First-principles data

| crystal | space group | method | formation energy [eV per atom] |
|---|---|---|---|
| Mo₃W₂TaC₆ | P3m1, #156 | PBE | -0.21 |
| MnAgSrAs₂ | I4̄m2, #119 | SevenNet-0 (machine-learned potential) | -0.49 |
| Li6Se2ClI | P4/mmm | MACE-MPA-0 (machine-learned potential) | -1.23 |
| Al₂GaNP₂ | I4̄m2, #119 | PBE | -0.59 |